Computed values

* MgZn3O4 (P3m1), +0.5% biaxial strain in the (11-20) plane: DFT-PBEsol mean atomic volume 11.9 Å³ per atom